## antiperovskite InTi3C
PET-OMAD-S (machine-learned potential) results
volume: 14.8 Å³/atom

## BaSrPt2AsP [P3m1], 1 + 1 superlattice
PET-OMat-S (machine-learned potential) results
bulk modulus: 74 GPa